First-principles data

Within r2SCAN+rVV10, a surface Zr atom (bonded to 6 O, and to N of the adsorbate; 1.6 Å below the adsorbate-free surface's top heavy atom) beside intact adsorbed imidazole on hydroxylated monoclinic ZrO2(-111), with 4.5 bridging OH per nm² (coverage 0.75 per nm²) is found to have a shortest bond length Zr-O of 2.05 Å, a longest bond length Zr-O of 2.33 Å and a bond length Zr-N (to the adsorbate) of 2.40 Å.